{"formula": "LiLaRu₂O₆", "sg": "P4/mmm, no. 123", "xc": "optB88-vdW", "net magnetic moment [μB per atom]": 0.11}
{"formula": "CoAl (cobalt aluminide)", "sg": "Pm-3m, no. 221", "case": "same cell size and shape as RuAl", "xc": "AM05", "net magnetic moment [μB per atom]": 0.00}
{"formula": "Sr₂Cu₂VO₅", "sg": "Immm, no. 71", "xc": "r²SCAN", "net magnetic moment [μB per atom]": 0.00}
{"formula": "CoAg₂Cu", "sg": "P-6m2, no. 187", "case": "(0001) in-plane biaxial strain of -0.5%", "xc": "WC", "net magnetic moment [μB per atom]": 0.45}
{"formula": "BiRuFe2O6", "sg": "R3", "case": "at 5 GPa", "xc": "GGA-PBEsol", "remark": "not the ground state", "net magnetic moment [μB per atom]": 0.70}
{"formula": "Fe₂CoNi", "sg": "R3m, no. 160", "xc": "RPBE", "net magnetic moment [μB per atom]": 1.88}
{"formula": "RbFe₂Bi₂", "sg": "I4/mmm, no. 139", "case": "moments aligned ferromagnetically", "xc": "GGA-PBE", "net magnetic moment [μB per atom]": 0.92}
{"formula": "MnCr₂O₄ (manganese chromite)", "sg": "I4₁md, no. 109", "case": "(100) in-plane biaxial strain of +1.5%", "xc": "WC", "net magnetic moment [μB per atom]": 0.00, "experimental value": "unstrained MnCr2O4 (spinel, Fd-3m): saturation moment per atom 0.171 μB (4 K)"}
{"formula": "MnAg₂Sn", "sg": "Fm-3m, no. 225", "xc": "revPBE+SOC", "net magnetic moment [μB per atom]": 1.05}
{"formula": "Mo3Ni", "sg": "Pm-3m", "case": "on the lattice of Fe3Ni", "xc": "SCAN", "net magnetic moment [μB per atom]": 0.00}
{"formula": "Hf₃VO₈", "sg": "P-4m2, no. 115", "xc": "GGA-PBEsol", "net magnetic moment [μB per atom]": 0.08}
{"formula": "MnFe₂Pd₃Ni₆", "sg": "Pm, no. 6", "case": "+1.5% [001] uniaxial strain, lateral dimensions fixed", "xc": "GGA-PBEsol", "net magnetic moment [μB per atom]": 1.19}
{"formula": "CsK₇Fe₂O₆", "sg": "C2/m, no. 12", "xc": "PBE+U", "net magnetic moment [μB per atom]": 0.50}
{"formula": "Ba₂NiWO₆ (barium nickel tungstate)", "sg": "Fm-3m, no. 225", "xc": "PBE+U", "net magnetic moment [μB per atom]": 0.00}
{"formula": "MoVS₂Se₂", "sg": "P3m1, no. 156", "case": "(0001) in-plane biaxial strain of -1.5%", "xc": "PBE+D3(BJ)", "net magnetic moment [μB per atom]": 0.13}
{"formula": "HgBa2FeO4", "sg": "P4/mmm", "xc": "RPBE+U", "net magnetic moment [μB per atom]": 0.49}
{"formula": "CuIn₂SnO₆", "sg": "P-6m2, no. 187", "case": "(0001) in-plane biaxial strain of +1%", "xc": "GGA-PBEsol", "net magnetic moment [μB per atom]": 0.10}
{"formula": "MnBi2Se2Te2", "sg": "R3m", "case": "+2% biaxial strain in the (0001) plane", "xc": "PBE+D3(BJ)", "net magnetic moment [μB per atom]": 0.71}
{"formula": "ZrCrN₂", "sg": "P4/mmm, no. 123", "case": "same cell size and shape as ZrTiN₂", "xc": "GGA-PBE", "net magnetic moment [μB per atom]": 0.72}
{"formula": "PdNi₂", "sg": "I4/mmm, no. 139", "case": "moments aligned ferromagnetically", "xc": "WC", "net magnetic moment [μB per atom]": 0.54}
{"formula": "spinel manganese orthotitanate", "sg": "Fd-3m, no. 227", "xc": "GGA-PBEsol", "remark": "not the ground state", "net magnetic moment [μB per atom]": 1.43, "experimental value": "saturation moment per atom 0.071 μB (β)"}
{"formula": "La3NiPbO8", "sg": "Cmcm", "xc": "r²SCAN", "net magnetic moment [μB per atom]": 0.23}
{"formula": "MoV3Se8", "sg": "C2/m", "case": "-0.8% biaxial strain in the (001) plane", "xc": "DFT-LDA", "net magnetic moment [μB per atom]": 0.21}
{"formula": "murashkoite (iron monophosphide)", "case": "(010) in-plane biaxial strain of -3%", "xc": "GGA-PBE", "net magnetic moment [μB per atom]": 0.00}